Simulation summary

PBE0-D3(BJ)//ωB97X-D3(BJ) predicts that the gas-phase dissociative ionization e⁻ + AlCl3(NHMe2) → AlCl3 + HNMe2⁺ + 2 e⁻ (remark: not checked against measurements) has a thermochemical threshold at 0 K of 9.90 eV.
B2GP-PLYP-D3(BJ)//ωB97X-D3(BJ) gives the gas-phase dissociative ionization e⁻ + RuCpEt(CO)2 → RuCpEt(CO)⁺ + CO + 2 e⁻ (remark: not checked against measurements) a thermochemical threshold at 0 K of 8.85 eV.
PBE0-D3(BJ)//ωB97X-D3(BJ) gives ion-pair production in the gas phase (e + RuO3F2 → RuO3F⁺ + F⁻ + e) (remark: not checked against measurements; the double hybrid and the other functionals disagree) a thermochemical threshold at 0 K of 8.94 eV.
B2GP-PLYP-D3(BJ)//ωB97X-D3(BJ) gives e⁻ + CH2FCH2F → [CH2F]⁻ + CH2F (DEA, gas phase) (parent molecule: 1,2-difluoroethane) (remark: not checked against measurements) a thermochemical threshold at 0 K of 3.73 eV.
B2GP-PLYP-D3(BJ)//ωB97X-D3(BJ) predicts that the gas-phase dissociative ionization e⁻ + Al(EtCp) → Al + EtCp⁺ + 2 e⁻ (remark: not checked against measurements; a ground state's spin is unsure) has a thermochemical threshold at 0 K of 11.74 eV.
ωB97M-V//ωB97X-D3(BJ) predicts that the gas-phase ion-pair formation e⁻ + W(CO)2(N2) → W(CO)2⁻ + N2⁺ + e⁻ (remark: not checked against measurements; unsure, as CCSD(T) disagrees; spin-contaminated) has a thermochemical threshold at 0 K of 15.57 eV.
r2SCAN-D4//ωB97X-D3(BJ) predicts that the gas-phase dissociative electron attachment e⁻ + TiEtCl → TiEt + Cl⁻ (remark: not checked against measurements) has a thermochemical threshold at 0 K of 1.49 eV.
B2GP-PLYP-D3(BJ)//ωB97X-D3(BJ) gives ion-pair production in the gas phase (e + SiH2ClI → SiH2Cl⁺ + I⁻ + e) (remark: not checked against measurements) a thermochemical threshold at 0 K of 8.04 eV.
r2SCAN-D4//ωB97X-D3(BJ) gives the gas-phase dissociative ionization e⁻ + ScCl2(OMe) → ScCl(OMe) + Cl⁺ + 2 e⁻ (remark: not checked against measurements) a thermochemical threshold at 0 K of 18.32 eV.
CCSD(T)//ωB97X-D3(BJ) predicts that the electron-induced loss of a singly charged fluorine cation from gas-phase FCO leaving neutral CO and 2 free electrons (remark: not checked against measurements) has a thermochemical threshold at 0 K of 18.73 eV.
ωB97M-V//ωB97X-D3(BJ) predicts that ion-pair production in the gas phase (e + MoO(OH)2 → Mo(OH)2⁺ + O⁻ + e) (remark: not checked against measurements; a ground state's spin is unsure) has a thermochemical threshold at 0 K of 12.22 eV.
PBE0-D3(BJ)//ωB97X-D3(BJ) predicts that the electron-induced loss of a singly charged chlorine cation from gas-phase GaCl2Br leaving neutral GaClBr and 2 free electrons (remark: not checked against measurements) has a thermochemical threshold at 0 K of 16.99 eV.
r2SCAN-D4//ωB97X-D3(BJ) predicts that the gas-phase ion-pair formation e⁻ + SiEt2Cl2 → SiEtCl2⁻ + C2H5⁺ + e⁻ (remark: not checked against measurements) has a thermochemical threshold at 0 K of 9.76 eV.
B2GP-PLYP-D3(BJ)//ωB97X-D3(BJ) predicts that the gas-phase DEA reaction AlOCl + e⁻ → AlCl + O⁻ (remark: not checked against measurements) has a thermochemical threshold at 0 K of 3.00 eV.
PBE0-D3(BJ)//ωB97X-D3(BJ) gives the gas-phase ion-pair formation e⁻ + CrO2H(OiPr) → CrO2H⁻ + OiPr⁺ (rearranged) + e⁻ (remark: not checked against measurements; the double hybrid and the other functionals disagree) a thermochemical threshold at 0 K of 6.06 eV.
PBE0-D3(BJ)//ωB97X-D3(BJ) predicts that the gas-phase dissociative electron attachment e⁻ + ZrCl(OH)2 → Zr(OH)2⁻ + Cl (remark: not checked against measurements) has a thermochemical threshold at 0 K of 4.96 eV.
CCSD(T)//ωB97X-D3(BJ) gives neutral loss of NH2 on electron ionization of gaseous Ge(NH2)3 (products: Ge(NH2)2⁺ + NH2 + 2 e⁻) (remark: not checked against measurements) a thermochemical threshold at 0 K of 10.17 eV.
ωB97M-V//ωB97X-D3(BJ) gives dissociative electron attachment to gas-phase GeClI3 yielding GeI3⁻ + Cl (remark: not checked against measurements) a thermochemical threshold at 0 K of -0.31 eV.
B2GP-PLYP-D3(BJ)//ωB97X-D3(BJ) predicts that the electron-impact fragmentation of HC3N gas into the anion CHCC⁻ and the atomic cation N⁺ (parent molecule: cyanoacetylene) (remark: not checked against measurements; a ground state's spin is unsure) has a thermochemical threshold at 0 K of 21.13 eV.
B2GP-PLYP-D3(BJ)//ωB97X-D3(BJ) gives the gas-phase electron-impact dissociative ionization CH2SiH3 + e⁻ → CH2⁺ + SiH3 + 2e⁻ (parent molecule: silylmethyl radical) (remark: not checked against measurements) a thermochemical threshold at 0 K of 14.38 eV.
ωB97M-V//ωB97X-D3(BJ) predicts that the gas-phase dissociative electron attachment e⁻ + W(NtBu)(NMe2) → W(NMe2) + NtBu⁻ (remark: not checked against measurements; far from the other functionals; a ground state's spin is unsure) has a thermochemical threshold at 0 K of 4.83 eV.
ωB97M-V//ωB97X-D3(BJ) gives the gas-phase ion-pair formation e⁻ + InHBr → InBr⁺ + H⁻ + e⁻ (remark: not checked against measurements) a thermochemical threshold at 0 K of 9.29 eV.
r2SCAN-D4//ωB97X-D3(BJ) gives dissociative electron attachment to gas-phase W(O)H yielding WH⁻ + O (remark: not checked against measurements) a thermochemical threshold at 0 K of 6.47 eV.
B2GP-PLYP-D3(BJ)//ωB97X-D3(BJ) predicts that the gas-phase ion-pair formation e⁻ + (SiMeCl2)2 → CH3SiCl2SiCl2CH2⁺ (rearranged) + H⁻ + e⁻ (parent molecule: 1,1,2,2-tetrachloro-1,2-dimethyldisilane) (remark: not checked against measurements) has a thermochemical threshold at 0 K of 9.54 eV.
B2GP-PLYP-D3(BJ)//ωB97X-D3(BJ) gives the gas-phase dissociative ionization e⁻ + ZnEtI → ZnEt⁺ + I + 2 e⁻ (remark: not checked against measurements) a thermochemical threshold at 0 K of 10.34 eV.
B2GP-PLYP-D3(BJ)//ωB97X-D3(BJ) predicts that the gas-phase electron-impact dissociative ionization GeF(NH2)3 + e⁻ → NH2⁺ + GeF(NH2)2 + 2e⁻ (remark: not checked against measurements) has a thermochemical threshold at 0 K of 14.87 eV.
CCSD(T)//ωB97X-D3(BJ) gives the electron-induced loss of a singly charged chlorine cation from gas-phase PbCl2 leaving neutral PbCl and 2 free electrons (remark: not checked against measurements) a thermochemical threshold at 0 K of 16.27 eV.
CCSD(T)//ωB97X-D3(BJ) predicts that the gas-phase dissociative ionization e⁻ + GaMe(AsH3) → GaMe⁺ + AsH3 + 2 e⁻ (remark: not checked against measurements) has a thermochemical threshold at 0 K of 7.95 eV.
B2GP-PLYP-D3(BJ)//ωB97X-D3(BJ) gives the gas-phase dissociative electron attachment e⁻ + Ta(OMe)3 → Ta(OMe)2 + OCH3⁻ (remark: not checked against measurements; a ground state's spin is unsure) a thermochemical threshold at 0 K of 3.37 eV.
r2SCAN-D4//ωB97X-D3(BJ) predicts that the process e⁻ + Co(SiH3)(CO)2 → Co(CO)2 + SiH3⁻ (dissociative attachment, gas phase) (remark: not checked against measurements; the double hybrid and the other functionals disagree; a ground state's spin is unsure) has a thermochemical threshold at 0 K of 0.52 eV.
ωB97M-V//ωB97X-D3(BJ) predicts that the electron-induced loss of a singly charged hydrogen cation from gas-phase BH3(PH3) leaving neutral BH2(PH3) and 2 free electrons (remark: not checked against measurements) has a thermochemical threshold at 0 K of 17.39 eV.
B2GP-PLYP-D3(BJ)//ωB97X-D3(BJ) predicts that the gas-phase dissociative electron attachment e⁻ + Me2S2 → CH3SSCH2 + H⁻ (parent molecule: dimethyl disulfide) (remark: not checked against measurements) has a thermochemical threshold at 0 K of 3.46 eV.